First-principles data

Formula, Space group, Theory, Result
Mn2ScTaO6, "P2_1/c, no. 14", r2SCAN+U, hole effective mass at 6° from the c* axis 2.5 m_0; hole effective mass at 6° from the a axis 6.7 m_0; hole effective mass along the b axis 7.8 m_0
Ca5Ag2Sn5, C2/m, r2SCAN meta-GGA, occupation n_4d per Ag atom 9.8; centre of gravity of the occupied Ag 4d states with respect to the Fermi energy -4.95 eV; occupation n_5s per Sn atom 1.6; centre of gravity of the occupied Sn 5s states with respect to the Fermi energy -7.12 eV; occupation n_5p per Sn atom 3.6; centre of gravity of the occupied Sn 5p states with respect to the Fermi energy -1.87 eV
La5Sc4Sn4, I4/m, r2SCAN meta-GGA, volume magnetization μ0M 0.19 T; spin polarization at the Fermi level 15 %
Zr4GeN2, "Cmcm, no. 63", r2SCAN meta-GGA, volume-normalised absorption cross-section of a small spherical particle in water over 400–700 nm 18 μm²/μm³; volume-normalised absorption cross-section of a small spherical particle in water over 700–1350 nm 5.1 μm²/μm³
CaScAgSn, "F-43m, no. 216", r2SCAN meta-GGA, calcium 3d density of states at the Fermi energy per eV per calcium atom 0.49; scandium 3d density of states at the Fermi energy per eV per scandium atom 1.14; silver 4d density of states at the Fermi energy per eV per silver atom 0.029; tin 5s density of states at the Fermi energy per eV per tin atom 0.023; tin 5p density of states at the Fermi energy per eV per tin atom 0.083
CoPtP, "P4/nmm, no. 129", r2SCAN meta-GGA, ħω_p 2.64 eV; rms electron group velocity at EF 3.63 ×10⁵ m/s; ρ0 × λ 30.5 ×10⁻¹⁶ Ω m²; minimum plasma frequency 2.57 eV; maximum plasma frequency 2.76 eV; ρλ product along the best axis 30.0 ×10⁻¹⁶ Ω m²
Rb2Tl2SnBr6, C2/m, r2SCAN+rVV10, occupied Sn 5s band centre relative to the VBM -4.91 eV; occupation n_5p per Sn atom 1.4; occupation n_4p per Br atom 5.5; occupied Br 4p band centre relative to the VBM -2.03 eV
Fe2CrBr8, "Cm, no. 8", r2SCAN+U+rVV10, separation of the two highest valence bands in the VBM spin channel 0.09 eV